Computed values

formula & space group & theory & result \\
\hline
Rb$_{2}$NaIn$_{3}$Br$_{6}$ & C2/m & r2SCAN+rVV10 & centroid of the occupied Br 4p PDOS (E$_{VBM}$ = 0) -2.09 eV \\
Ba7Se5S & Cmcm & r2SCAN+rVV10 & formation energy -2.14 eV atom⁻¹ \\
GdO$_{2}$ & C2/m & r2SCAN & energy separation to the next valence band of the same spin 0.57 eV \\
Mn$_{2}$FeZn & Pmm2 & r2SCAN & shortest Fe–Zn distance 2.55 Å; nearest-neighbour spacing d(Mn–Mn) 2.59 Å \\